Computed values

## SrGeN2O8 (C2/m)
r²SCAN results
calculated density: 4.064 g cm⁻³
mean nearest-neighbor separation: 1.512 Å
lattice parameter a: 7.438 Å
b: 4.816 Å
c lattice constant: 7.271 Å
angle between the a and c axes of the conventional cell: 97.20 degrees

## hexagonal Hf4CdGaN2 (P-6m2)
r²SCAN results
calculated density: 12.02 g cm⁻³
mean nearest-neighbor separation: 2.415 Å
lattice parameter a: 3.216 Å
c lattice constant: 14.26 Å
average of the 12 shortest interatomic distances from the Cd site: 3.150 Å

## orthorhombic AuGa2 (Cmce)
r²SCAN results
calculated density: 9.923 g cm⁻³
mean nearest-neighbor separation: 2.633 Å
lattice parameter a: 4.553 Å
b: 6.906 Å
c lattice constant: 14.32 Å
average of the 4 shortest interatomic distances from the Ga site: 2.672 Å

## hexagonal Fe4ZnGaN2 (P-6m2)
r²SCAN results
calculated density: 7.477 g cm⁻³
mean nearest-neighbor separation: 2.104 Å
lattice parameter a: 2.797 Å
c lattice constant: 12.67 Å
average of the 3 shortest interatomic distances from the Fe site: 1.953 Å